[r2SCAN on HSE06 geometries] diamond cubic Si (Fd-3m), Al_{Si}–N_{Si} center, charge -1, spin 1/2, about Cs symmetry, nucleus: Si with 4 Si at 2.35 to 2.36 Å, 3.75 Å from the atom with the most spin, mean of 2 alike: net spin on the atom (in its Voronoi cell) = 0.035 electrons